Computed values

[harmonic transition-state theory on optB88-vdW//rev-vdW-DF2] dissociation of adsorbed Si2H6 into SiH3SiH2* and H* on Ni-terminated δ-Ni2Si(100) (lattice parameters b < a < c) bearing 5.7 Cl atoms per nm², 1.05 nm² cell (remark: the same calculation in rev-vdW-DF2 missed its lab check on clean surfaces' barriers; the barrier may be too high, as the path starts above the reactants' lowest state; the saddle has no imaginary mode on a rigid slab): log10 of the probability of reaction per impinging gas molecule at 300 °C, provided the layer does not block it = 0.0
[PBEsol ΔSCF on r2SCAN+rVV10 geometries] clean wurtzite ZnO(10-10), C atom (in CH3; bonded to 3 H, and to Zn of the surface; one of 2 alike) of the adsorbed product of the step AlMe2* → AlMe* + Me* (earlier: AlMe3 monomer dissociates at its bond to Me), coverage 0.75 per nm² (remark: its lab check passed, but had no case like this; the product may have lower forms): C 1s core-level binding energy (CLBE, from the surface's pre-adsorption vacuum level, aligned to one measured peak) = 287.90 eV
[r²SCAN] Al2Cu (#140), substitutional Os impurity at the Cu site (Os_Cu): Bader charge on Os = -4.73 e, Os magnetic moment = 0 Bohr magnetons, V_rel = 5.1 Å^3, closest Os-Cu contact = 2.51 Å, closest Os-Al contact = 2.54 Å
[HSE] amorphous InGaZnO4 (cooled at 3 K/ps), O vacancy with one H 2.5 Å away (charge 0; as H on metal; the missing O was bonded to 3 In; the metals nearest to the vacant site are In at 2.1 Å, In at 2.1 Å, In at 2.2 Å, Zn at 2.9 Å and Ga at 3.5 Å) (remark: not checked against measurements; a learned potential made the glass; it may ionize in a larger cell): energy above the average of the two neighbouring charge states (positive values indicate a form that is never stable) = 0.74 eV
[r²SCAN] amorphous indium gallium zinc oxide with an atomic ratio of In:Ga:Zn = 2:1:2, O atom (bonded to 1 In, 1 Ga and 1 Zn; to 1 In, 1 Ga and 2 Zn without the defect; 2.80 Å from the defect) at an O vacancy (charge +2; the missing O was bonded to 2 In, 1 Ga and 1 Zn; nearest metals Ga at 2.1 Å, Zn at 2.4 Å, In at 2.4 Å, In at 2.7 Å and Ga at 3.0 Å) (remark: not checked against measurements; a learned potential made the glass; includes a lasting rearrangement of the glass; without the cell's charged background, about 0.2 eV higher per unit of positive charge; with the core hole its sign may differ): initial-state contribution to the O 1s binding energy shift from the average over O atoms in the defect-free film = 0.55 eV, O 1s BE shift (initial state only, same atom, defective minus pristine) = 0.31 eV
[DD-r2SCAN] C (Fd-3m), Al on C's site next to a vacancy of C, net spin 2 μB at charge -1 and 1 μB at charge -2 (remark: such values missed their lab check): Franck–Condon shift d_FC in charge state -1, from the geometry of charge state -2 = 0.07 eV, S_HR in charge state -1, from the geometry of charge state -2 = 1.6, effective mode energy in charge state -1, one-dimensional -1/-2 configuration coordinate = 46 meV, Franck–Condon shift d_FC in charge state -2, from the geometry of charge state -1 = 0.13 eV, S_HR in charge state -2, from the geometry of charge state -1 = 2.4, effective mode energy in charge state -2, one-dimensional -1/-2 configuration coordinate = 55 meV
[one-shot HSE06 on r2SCAN+rVV10 orbitals and geometries] a free-standing (001) film of 6 cation layers cut from polar orthorhombic (Pca21) Hf0.5Zr0.5O2, polar axis c, Hf and Zr in alternate planes, 1×2 cell, with 3 × (F⁻ added on the positive face and O replaced by F on the negative face) per 53 Å² cell (remark: not checked against measurements; includes the effect of the field from its faces' net charge; it may have no barrier to the lower form; rough, as the bare film leaves this phase; only metastable): reaction energy per pair of surface charges added to the bare film, consuming HF and releasing H2O (negative = favorable) = -1.961 eV
[r²SCAN] amorphous In-Ga oxide (In:Ga = 1:2), O atom (bonded to 3 Ga; 3.00 Å from the defect) at interstitial H (charge -1; as H on metal; nearest metals Ga at 1.5 Å, Ga at 1.9 Å, Ga at 2.8 Å, In at 3.0 Å and Ga at 3.1 Å) (remark: such values missed their lab check; a learned potential made the glass; usually not the lowest form at this charge): ¹⁷O quadrupole coupling C_Q (eQV_zz/h) = 3.98 MHz, EFG asymmetry parameter η = 0.56